{"compound": "CsCrF3", "space_group": "P3121", "method": "r2SCAN+rVV10", "heat of formation [eV/atom]": -2.90}
{"compound": "cinnabar-type mercuric selenide", "space_group": "P3_121", "method": "r2SCAN+D4", "heat of formation [eV/atom]": -0.26, "measured": "HgSe (α, F-43m): formation enthalpy -57 kJ/mol (298.15 K, evaluated from vapour pressure, emf and solubility data)"}
{"compound": "orthorhombic GdCrReB6", "space_group": "Imm2", "method": "r²SCAN", "heat of formation [eV/atom]": -0.49}
{"compound": "monoclinic MgFeInS4", "space_group": "P2_1/m", "method": "r²SCAN", "heat of formation [eV/atom]": -0.89}
{"compound": "Al2Si2O5(OH)4·H2O", "space_group": "P1", "method": "r2SCAN+rVV10", "heat of formation [eV/atom]": -2.24}
{"compound": "tetragonal Lu2CoGa8", "space_group": "P4/mmm", "method": "r²SCAN", "heat of formation [eV/atom]": -0.46}
{"compound": "MnSb2F12", "space_group": "P-1", "method": "r2SCAN+rVV10", "heat of formation [eV/atom]": -2.60}
{"compound": "orthorhombic TaNiOs2", "space_group": "Pnma", "method": "r²SCAN", "heat of formation [eV/atom]": -0.21}
{"compound": "scheelite gadolinium lithium fluoride", "method": "r²SCAN", "heat of formation [eV/atom]": -4.00}
{"compound": "tetragonal MgBeTe2", "space_group": "I-42d", "method": "HSEsol", "heat of formation [eV/atom]": -0.72}
{"compound": "Mn3(AsO4)2", "space_group": "R-3m", "method": "r2SCAN+U", "heat of formation [eV/atom]": -1.78, "measured": "Mn3(AsO4)2 (phase not stated): formation enthalpy -2366.3 kJ/mol (single crystal, 298.15 K)"}
{"compound": "Na2Cu2TiS4", "space_group": "P42/mcm", "method": "r2SCAN+rVV10", "heat of formation [eV/atom]": -1.09}
{"compound": "Mn3IrSi", "space_group": "P213", "method": "r²SCAN", "heat of formation [eV/atom]": -0.48}
{"compound": "Zr2Te3Cl4", "space_group": "P1", "method": "r2SCAN+rVV10", "heat of formation [eV/atom]": -1.47}
{"compound": "tetragonal Cs2CdCrCl6", "space_group": "P4/mmm", "method": "r2SCAN+rVV10", "heat of formation [eV/atom]": -1.86}
{"compound": "orthorhombic RbNaTe", "space_group": "Pbca", "method": "r²SCAN", "heat of formation [eV/atom]": -1.17}
{"compound": "orthorhombic MgCdMn2O4", "space_group": "Cmmm", "method": "PBE+U", "heat of formation [eV/atom]": -2.02}
{"compound": "β-K2SO4-type rubidium molybdate", "method": "r2SCAN+rVV10", "heat of formation [eV/atom]": -2.29, "measured": "Rb2MoO4 (C2/m): formation enthalpy -1493.7 kJ/mol"}
{"compound": "La2NiCoO6", "space_group": "R-3", "method": "HSE06", "heat of formation [eV/atom]": -2.42}
{"compound": "orthorhombic Ba2TaO3N", "space_group": "Immm", "method": "HSE06", "heat of formation [eV/atom]": -2.52}
{"compound": "monoclinic Ba2Bi4O9", "space_group": "Cm", "method": "r²SCAN", "heat of formation [eV/atom]": -1.66}
{"compound": "orthorhombic ScAlSi", "space_group": "Cmcm", "system": "treated as non-magnetic", "method": "r²SCAN", "heat of formation [eV/atom]": -0.47}
{"compound": "trigonal LiLuO2", "space_group": "P3m1", "method": "r²SCAN", "heat of formation [eV/atom]": -3.12}
{"compound": "monoclinic cesium ferrate(VI) (Cs2FeO4)", "space_group": "C2/m", "method": "r2SCAN+U", "heat of formation [eV/atom]": -1.39}
{"compound": "tetragonal BaCa", "space_group": "P4/mmm", "method": "r²SCAN", "heat of formation [eV/atom]": 0.04}
{"compound": "Ti5SiAs2", "space_group": "I4/mcm", "method": "PBEsol", "heat of formation [eV/atom]": -0.94}
{"compound": "orthorhombic CoCr2O7", "space_group": "Cmcm", "method": "r2SCAN+U", "heat of formation [eV/atom]": -1.56}
{"compound": "Ni3Pt4O8", "space_group": "P-1", "method": "r2SCAN+U", "heat of formation [eV/atom]": -0.78}
{"compound": "hexagonal Ti2PbC", "space_group": "P6_3/mmc", "method": "r²SCAN", "heat of formation [eV/atom]": -0.68}
{"compound": "CsCoF4", "space_group": "P4/mmm", "method": "r2SCAN+U", "heat of formation [eV/atom]": -2.54}
{"compound": "hexagonal AlMoO3", "space_group": "P6_3/mmc", "method": "r2SCAN+U", "heat of formation [eV/atom]": -2.65}
{"compound": "SrNb2O6", "space_group": "Pbcn", "method": "r²SCAN", "heat of formation [eV/atom]": -3.12}